Calculated properties

At the HSE level, orthorhombic PbAu$_{2}$SiSe$_{4}$ (I222) (in the BaAu$_{2}$SiSe$_{4}$ lattice) shows a calculated VBM–CBM gap of 1.24 eV.
According to r²SCAN, In6NP3As2 (Pm) has a calculated VBM–CBM gap of 0.00 eV.
At the GGA-PBEsol level, tetragonal Ta-Ru compound Ta$_{3}$Ru (P4/mmm) (+1.5% isotropic strain within the (001) plane) shows a D(E) averaged from about 0.2 eV below to about 0.2 eV above E$_{F}$ of 0.460 states/eV per atom, a Fermi velocity averaged over the Fermi surface of 5.313 10⁵ m/s, an energy difference ΔE with respect to the unstrained lattice of 9.142 meV/atom and an average in-plane stress (tensile positive) of 5.807 GPa.
According to SCAN, tetragonal LiScPdGe (lithium scandium palladium germanide) (P4/nmm) (remark: doubtful) has a D(E) averaged from about 0.4 eV below to about 0.4 eV above E$_{F}$ of 0.415 states/eV per atom.